Calculated properties

| compound | symmetry | functional | bulk modulus [GPa] |
|---|---|---|---|
| Ag2TiCrS4 | P2/m | MACE-MPA-0 (machine-learned potential) | 48 |
| MgCu2SbS4 | I-42m, tetragonal | GGA-PBEsol | 69 |
| Ir8CoRu | P4/m | GGA-PBEsol | 373 |
| CdZnSn2As4 | I-4, tetragonal | GGA-PBEsol | 58 |
| LuTe | P-6m2, hexagonal | GGA-PBEsol | 70 |
| CsTlTeSe4 | Cm, monoclinic | GGA-PBEsol | 18 |